Calculated properties

Crystal	Case	Method	Closest Ni···Ni contact within the cluster [Å]	d_min(S_surf) [Å]	net atomic charge summed over the cluster, Bader method [e]	Hirshfeld-partitioned net spin moment on the supported cluster [μ_B]	Cluster/support interaction energy with the isolated cluster kept at its adsorbed geometry (positive for attraction) [eV]
3-atom Ni cluster on a free-standing MoS2 monolayer with 1/16 of the top-layer S atoms removed	most stable three-dimensional or standing geometry	r2SCAN+rVV10	2.20	2.16	0.21	2.3	5.64